compound & space group & case & functional & remark & surface energy per unit area [J m-2] \\
\hline
(100) tetragonal Cd$_{3}$SnSe$_{4}$ surface & I-42m, no. 121 & 6.2 Å film & r2SCAN+D3(BJ) & doubtful: it includes the strain energy of another functional's geometry & 0.6 \\
(11-20) trigonal CsKZn$_{2}$As$_{2}$ surface & P-3m1, no. 164 & 10.5 Å film & HSE06 hybrid DFT & - & 0.4 \\
(010) orthorhombic In$_{2}$BPAs$_{2}$ surface & Imm2, no. 44 & 7.8 Å film & HSE06 hybrid DFT & doubtful: it includes the strain energy of another functional's geometry & 0.5 \\
YZn2Ga2 & I4/mmm & (100) surface, 8.1 Å film & HSE06 hybrid DFT & doubtful: it includes the strain energy of another functional's geometry & 1.0 \\
HfTi2Al2 & P4/mbm & (100) surface, 14.7 Å film & MACE-MPA-0 (machine-learned potential) & - & 1.8 \\
Zr4TaC4 & I4/m & (100) surface, 10.9 Å film & DFT (PBEsol) & - & 2.5 \\
(110) cubic Ti$_{2}$WAl surface & Fm-3m, no. 225 & 8.9 Å film & DFT (PBEsol) & - & 2.3 \\
SrPtIn & Pnma & (010) surface, 9.1 Å film & TM & doubtful: it includes the strain energy of another functional's geometry & 1.0 \\
(001) monoclinic TaPt$_{3}$Ni surface & C2/c, no. 15 & 8.9 Å film & SevenNet-0 (machine-learned potential) & - & 1.4 \\
(110) tetragonal Ti$_{5}$Mo$_{3}$ surface & P4/mmm, no. 123 & 11.2 Å film & DFT (PBEsol) & - & 2.2 \\
(001) monoclinic Mg$_{4}$Co surface & C2/c, no. 15 & 11.7 Å film & r2SCAN meta-GGA & doubtful: it includes the strain energy of another functional's geometry & 1.0 \\
(10-11) rhombohedral PdAu$_{2}$ surface & R-3m, no. 166 & 8.6 Å film & SG4 & doubtful: it includes the strain energy of another functional's geometry & 1.6 \\
(110) monoclinic V$_{3}$S$_{4}$ surface & C2/m, no. 12 & 15.3 Å film & PET-OMat-S (machine-learned potential) & not the ground state & 0.9 \\
(110) epsilon-Ti$_{2}$N surface & - & 13.9 Å film & HSE06 hybrid DFT & doubtful: it includes the strain energy of another functional's geometry & 2.6 \\
(100) orthorhombic PdNi$_{2}$ surface & Immm, no. 71 & 3.9 Å film & MEAM (force field) & - & 1.8 \\
VPdS2 & P-6m2 & (11-20) surface, 7.7 Å film & DFT (PBEsol) & - & 1.2 \\
B2NP & P-4m2 & (100) surface, 7.2 Å film & r2SCAN meta-GGA & - & 1.4 \\
(11-20) rhombohedral CuInO$_{3}$ surface & R3m, no. 160 & 5.1 Å film & DFT (PBEsol) & doubtful: the reference from which the result counts may be unsound & 1.1 \\
(101) tetragonal TiCuGeSi surface & P4/nmm, no. 129 & 10.0 Å film & DFT (PBEsol) & - & 2.1 \\
(100) tetragonal BaAu$_{2}$ZnIn surface & I-4m2, no. 119 & 6.7 Å film & PET-OMat-S (machine-learned potential) & - & 0.6 \\
PtAg3 & I4/mmm & (100) surface, 6.1 Å film & DFT (PBEsol) & - & 1.4 \\
(11-20) trigonal ordered Ga$_{0.5}$Al$_{0.5}$As surface & P-3m1, no. 164 & 11.2 Å film & MACE-MPA-0 (machine-learned potential) & - & 0.1 \\
(010) monoclinic RbInP surface & C2/m, no. 12 & 4.2 Å film & optB88-vdW & doubtful: it includes the strain energy of another functional's geometry & 0.5 \\
(100) tetragonal In$_{2}$GaAlTe$_{4}$ surface & I-42m, no. 121 & 16.6 Å film & DFT (PBEsol) & - & 0.2 \\
(11-20) rhombohedral Cd$_{3}$Zn$_{2}$SSe$_{4}$ surface & R3m, no. 160 & 8.3 Å film & r2SCAN+D4 & - & 0.4 \\
(100) monoclinic Sc$_{5}$SnTe$_{5}$ surface & C2/m, no. 12 & 12.2 Å film & SOGGA & doubtful: it includes the strain energy of another functional's geometry & 1.1 \\
(010) orthorhombic Sr$_{2}$Ir$_{2}$CuSi$_{3}$ surface & Amm2, no. 38 & 10.5 Å film & BEEF-vdW & doubtful: it includes the strain energy of another functional's geometry & 1.2 \\
(101) tetragonal Ba$_{2}$La$_{4}$As$_{3}$N$_{2}$ surface & I4/mmm, no. 139 & 4.8 Å film & vdW-DF3-opt2 & doubtful: it includes the strain energy of another functional's geometry & 0.7 \\
(100) orthorhombic Ru$_{2}$Ni$_{3}$Al$_{5}$ surface & Cmmm, no. 65 & 4.1 Å film & HSE06 hybrid DFT & doubtful: it includes the strain energy of another functional's geometry & 2.3 \\
SrIn2Bi & Pmmn & (100) surface, 9.7 Å film & HSE06 hybrid DFT & doubtful: it includes the strain energy of another functional's geometry & 0.4 \\
(11-20) hexagonal NaBC surface & P6$_{3}$/mmc, no. 194 & 7.0 Å film & r2SCAN meta-GGA & - & 1.5 \\
(110) tetragonal Ag$_{2}$Al surface & P4/nmm, no. 129 & 8.1 Å film & HSE06 hybrid DFT & doubtful: it includes the strain energy of another functional's geometry & 0.9 \\